Simulation summary

r2SCAN predicts that Cd2SiGeP3Sb (P1) has a ΔE_f of -0.1 eV atom⁻¹.